Computed values

According to PBE0-D3(BJ)//ωB97X-D3(BJ), the reaction MnF3(g) + e⁻ → MnF2(g) + F⁻(g) (remark: not checked against measurements) has a reaction threshold energy from thermochemistry at 0 K of -0.12 eV. At the PBE0-D3(BJ)//ωB97X-D3(BJ) level, the gas-phase ion-pair formation e⁻ + SnMe3Et → SnMe2Et⁺ + CH3⁻ + e⁻ (remark: not checked against measurements) shows a reaction threshold energy from thermochemistry at 0 K of 9.17 eV. According to r2SCAN-D4//ωB97X-D3(BJ), the gas-phase dissociative ionization e⁻ + ZrF2(NMe2)2 → ZrF2(NMe2) + NMe2⁺ + 2 e⁻ (remark: not checked against measurements; a ground state's spin is unsure; the ion is taken intact, though it has a lower isomer) has a reaction threshold energy from thermochemistry at 0 K of 12.13 eV. According to PBE0-D3(BJ)//ωB97X-D3(BJ), the gas-phase EI fragmentation pathway BF(NH2)2 + e⁻ → B(NH2)2 + F⁺ + 2e⁻ (remark: not checked against measurements) has a reaction threshold energy from thermochemistry at 0 K of 24.44 eV. At the CCSD(T)//ωB97X-D3(BJ) level, the gas-phase dissociative ionization e⁻ + ZnCl(OH) → ZnCl + OH⁺ + 2 e⁻ (remark: not checked against measurements) shows a reaction threshold energy from thermochemistry at 0 K of 17.21 eV. According to CCSD(T)//ωB97X-D3(BJ), the gas-phase dissociative ionization e⁻ + TaF3(NH2) → TaF2(NH2)⁺ + F + 2 e⁻ (remark: not checked against measurements) has a reaction threshold energy from thermochemistry at 0 K of 12.87 eV. At the B2GP-PLYP-D3(BJ)//ωB97X-D3(BJ) level, the gas-phase dissociative electron attachment e⁻ + Ga(MeCp)Me → GaMe + MeCp⁻ (remark: not checked against measurements) shows a reaction threshold energy from thermochemistry at 0 K of -0.38 eV. According to ωB97M-V//ωB97X-D3(BJ), the RuO⁺ + F + 2e⁻ channel in electron ionization of gaseous RuOF (remark: not checked against measurements; a ground state's spin is unsure) has a reaction threshold energy from thermochemistry at 0 K of 13.13 eV. According to B2GP-PLYP-D3(BJ)//ωB97X-D3(BJ), the gas-phase electron-impact dissociative ionization e + SiF(OH) → SiF⁺ + OH + 2e (remark: not checked against measurements) has a reaction threshold energy from thermochemistry at 0 K of 12.79 eV. At the CCSD(T)//ωB97X-D3(BJ) level, the gas-phase ion-pair formation e⁻ + GaEt2Cl → GaEtCl⁻ + C2H5⁺ + e⁻ (remark: not checked against measurements) shows a reaction threshold energy from thermochemistry at 0 K of 9.20 eV. At the B2GP-PLYP-D3(BJ)//ωB97X-D3(BJ) level, the IrF3⁺ + O + 2e⁻ channel in electron ionization of gaseous IrOF3 (remark: not checked against measurements; includes a large, rough spin-orbit shift; a ground state's spin is unsure) shows a reaction threshold energy from thermochemistry at 0 K of 15.10 eV. At the CCSD(T)//ωB97X-D3(BJ) level, the S⁻ + Ru channel in DEA to gaseous RuS (remark: not checked against measurements; an atom's spin-orbit lowering may be too small) shows a reaction threshold energy from thermochemistry at 0 K of 1.96 eV. At the r2SCAN-D4//ωB97X-D3(BJ) level, the gas-phase reaction e + RhCl(NH2) → NH2⁺ + RhCl + 2e (remark: not checked against measurements; a ground state's spin is unsure) shows a reaction threshold energy from thermochemistry at 0 K of 13.67 eV. According to ωB97M-V//ωB97X-D3(BJ), the process RuBr(g) + e⁻ → Ru⁺(g) + Br(g) + 2e⁻ (remark: not checked against measurements; includes a large, rough spin-orbit shift; an atom's spin-orbit lowering may be too small) has a reaction threshold energy from thermochemistry at 0 K of 10.27 eV. At the ωB97M-V//ωB97X-D3(BJ) level, the gas-phase dissociative ionization e⁻ + BH2(NEtMe) → BH2⁺ + NEtMe + 2 e⁻ (remark: not checked against measurements) shows a reaction threshold energy from thermochemistry at 0 K of 13.81 eV. At the ωB97M-V//ωB97X-D3(BJ) level, the gas-phase dissociative electron attachment e⁻ + tBuCOOH → (CH3)3CCO⁻ + OH (parent molecule: pivalic acid) (remark: not checked against measurements) shows a reaction threshold energy from thermochemistry at 0 K of 4.12 eV. At the CCSD(T)//ωB97X-D3(BJ) level, the gas-phase dissociative ionization e⁻ + IrMeF2 → IrMeF⁺ (rearranged) + F + 2 e⁻ (remark: not checked against measurements) shows a reaction threshold energy from thermochemistry at 0 K of 12.93 eV. According to ωB97M-V//ωB97X-D3(BJ), the polar dissociation of an isolated SiF(NH2)2 molecule to Si(NH2)2⁺ and F⁻ by electron impact (remark: not checked against measurements) has a reaction threshold energy from thermochemistry at 0 K of 9.34 eV. According to B2GP-PLYP-D3(BJ)//ωB97X-D3(BJ), the gas-phase dissociative electron attachment e⁻ + Pd(PF3) → Pd + PF3⁻ (remark: not checked against measurements) has a reaction threshold energy from thermochemistry at 0 K of 2.45 eV. At the r2SCAN-D4//ωB97X-D3(BJ) level, the N2⁺ + O + 2e⁻ channel in electron ionization of gaseous N2O (parent molecule: nitrous oxide) shows a reaction threshold energy from thermochemistry at 0 K of 17.78 eV. According to r2SCAN-D4//ωB97X-D3(BJ), the gas-phase dissociative electron attachment e⁻ + WCl5(SMe) → WCl5 + SMe⁻ (remark: not checked against measurements) has a reaction threshold energy from thermochemistry at 0 K of -0.08 eV. According to CCSD(T)//ωB97X-D3(BJ), the gas-phase DEA pathway of IrCl(CO) with IrCl⁻ as the ionic fragment and CO as the neutral fragment (remark: not checked against measurements; a ground state's spin is unsure) has a reaction threshold energy from thermochemistry at 0 K of 0.55 eV. At the PBE0-D3(BJ)//ωB97X-D3(BJ) level, the gas-phase dissociative electron attachment e⁻ + PH(OMe) → P(OMe)⁻ + H (remark: not checked against measurements) shows a reaction threshold energy from thermochemistry at 0 K of 2.41 eV. At the B2GP-PLYP-D3(BJ)//ωB97X-D3(BJ) level, the gas-phase dissociative ionization e⁻ + SiH2F(NsBu2) → SiH2(NsBu2) + F⁺ + 2 e⁻ (remark: not checked against measurements) shows a reaction threshold energy from thermochemistry at 0 K of 23.99 eV.